Simulation summary

m-zirconium oxide, substitutional Ge on the Zr site complexed with the F interstitial (Ge(Zr)–Fᵢ), 0 charge state, S = 1/2, symmetry close to C1 by HSE06 hybrid DFT (remark: a lower, rearranged state exists) => total net spin on fluorine atoms 0.00 electrons, total net spin on germanium atoms 0.00 electrons, total net spin on oxygen atoms 1.04 electrons, total net spin on zirconium atoms -0.04 electrons
gallium(III) nitride, substitutional F on the N site complexed with substitutional Li on the Ga site (FN–LiGa), q = +1, S = 1/2, approximate Cs symmetry by r²SCAN on HSE06 geometries => total net spin on fluorine atoms 0.00 electrons, total net spin on gallium atoms -0.03 electrons, total net spin on lithium atoms 0.02 electrons, total net spin on nitrogen atoms 1.00 electrons
hafnium dioxide in #29, substitutional F on the O site complexed with substitutional Y on the Hf site (FO–YHf), +1 charge state, spin-1/2, at the O site with 3 Hf neighbors at an average distance of 2.10 Å, near-C1 symmetry by PBEsol on HSE06 geometries (remark: the electron may be partly the host's own) => total net spin on fluorine atoms 0.00 electrons, total net spin on hafnium atoms -0.03 electrons, total net spin on oxygen atoms 1.03 electrons, total net spin on yttrium atoms 0.00 electrons
hafnon (hafnium orthosilicate), substitutional F on the O site complexed with a Si-on-Hf antisite defect (FO–SiHf), +2 charge state, S = 1/2, symmetry close to C1 by PBEsol on HSE06 geometries => total net spin on fluorine atoms 0.00 electrons, total net spin on hafnium atoms -0.01 electrons, total net spin on oxygen atoms 1.03 electrons, total net spin on silicon atoms -0.01 electrons